Computed values

| Crystal | Case | Functional | Remark | 0 K thermochemical limit for the reaction [eV] |
|---|---|---|---|---|
| electron-induced heterolytic cleavage CF3CHFCHF2 → CHF2CFCF3⁺ + H⁻ in the gas phase | parent molecule: 1,1,1,2,3,3-hexafluoropropane | ωB97M-V//ωB97X-D3(BJ) | not checked against measurements | 13.17 |